{"compound": "Nb2 O8 Ru1 W1", "space_group": "Cmmm", "method": "GGA-PBEsol", "remark": "without LO-TO splitting", "maximum zone-center phonon frequency (no LO-TO splitting) [cm⁻¹]": 748}
{"compound": "CaTi2N3", "space_group": "Immm", "method": "PET-MAD-S 1.6 (machine-learned potential)", "remark": "without LO-TO splitting", "maximum zone-center phonon frequency (no LO-TO splitting) [cm⁻¹]": 614}
{"compound": "ZnInGa", "space_group": "C2/m", "method": "PET-OMAD-S (machine-learned potential)", "remark": "without LO-TO splitting", "maximum zone-center phonon frequency (no LO-TO splitting) [cm⁻¹]": 180}
{"compound": "In2Ga3PSb4", "space_group": "R3m", "method": "GGA-PBEsol", "remark": "without LO-TO splitting", "maximum zone-center phonon frequency (no LO-TO splitting) [cm⁻¹]": 332}